DFT results

Q: What does HSE06 give for near-interfacial H_i defect in an a-HfO2/a-In3GaZn2O8 stack (depth of 3.0 Å in amorphous In3GaZn2O8 from interface 1, 1 O neighbor(s) in charge state +1, 1 Hf and 1 Zn neighbor(s) in charge state -1) (remark: one site in one model; shallow levels aren't counted)?
A: The stable defect charge from VBM to CBM of amorphous In3GaZn2O8 is 1 e.

Q: What does HSE06 give for O vacancy with added H near the amorphous Al2O3/amorphous In3GaZn2O8 interface (a-Al2O3 side of interface 1, d = 0.4 Å) (remark: one site in one model; shallow levels aren't counted; the passivant doesn't stay bonded at the defect; includes a wider rearrangement of the stack; its depth differs with its charge)?
A: The stable defect charge from VBM to CBM of amorphous In3GaZn2O8 is 3 e.